{"formula": "MgCuSi", "sg": "P31m", "xc": "DFT-r2SCAN", "a-axis lattice constant [Å]": 6.284, "unit-cell parameter c [Å]": 3.972}
{"formula": "PtSi3As2", "sg": "P1", "case": "Ge substituting for Si (site 1 of 6), 1 in 18", "xc": "DFT-r2SCAN", "a-axis lattice constant [Å]": 4.992, "cell parameter along the b axis [Å]": 5.684, "unit-cell parameter c [Å]": 8.345, "⟨d_NN⟩ (dopant site, 4-fold coordination) [Å]": 2.424, "volume change per atom [%]": 0.511}
{"formula": "SrPd3Au2", "sg": "P6/mmm, no. 191", "xc": "DFT-r2SCAN", "a-axis lattice constant [Å]": 5.517, "unit-cell parameter c [Å]": 4.475}
{"formula": "CaSn2O4", "sg": "Imma, no. 74", "case": "antimony atom occupying a tin lattice site (Sb_{Sn}) (6-fold site), 1 in every 8 substituted", "xc": "DFT-r2SCAN", "a-axis lattice constant [Å]": 6.253, "cell parameter along the b axis [Å]": 7.586, "unit-cell parameter c [Å]": 9.130, "⟨d_NN⟩ (dopant site, 6-fold coordination) [Å]": 2.093, "volume change per atom [%]": 0.593}
{"formula": "CuCd2GaTe4", "sg": "I-42m, no. 121", "xc": "DFT-r2SCAN", "a-axis lattice constant [Å]": 6.262, "unit-cell parameter c [Å]": 12.70}
{"formula": "Fe4CoNi3B4", "sg": "Amm2, no. 38", "xc": "DFT-r2SCAN", "a-axis lattice constant [Å]": 7.033, "cell parameter along the b axis [Å]": 4.172, "unit-cell parameter c [Å]": 7.243}
{"formula": "AgZn2Ga", "sg": "P4/mmm", "xc": "DFT-r2SCAN", "a-axis lattice constant [Å]": 3.399, "unit-cell parameter c [Å]": 5.440, "ρ [g/cm³]": 8.147, "mean NN distance [Å]": 2.704, "closest atom–atom distance [Å]": 2.687}
{"formula": "CaF2", "sg": "Fm-3m", "xc": "DFT-HSE06", "a-axis lattice constant [Å]": 5.478, "ρ [g/cm³]": 3.155, "mean NN distance [Å]": 2.372, "avg. distance from F to its 4 NNs [Å]": 2.372, "measured": "a = 5.463 Å (fluorite), density 3.18 g/cm³ (cubic, 293 K)"}